Simulation summary

We ran r2SCAN+rVV10 on bis(2,4-dimethylpentadienyl)ruthenium adsorbed on a full inhibitor layer of acetic acid (bound by AcOH → C2H3O2* + ½ H2; 7.6 per nm²), less one molecule per cell, on clean Ru(0001) (1.57 nm² cell) and found that its shortest distance from the molecule's C to an inhibitor's H is 2.63 Å, its height of the precursor's Ru above the undisturbed layer's top heavy atom is 3.6 Å and its net Bader charge of the adsorbed molecule is 0.01 e.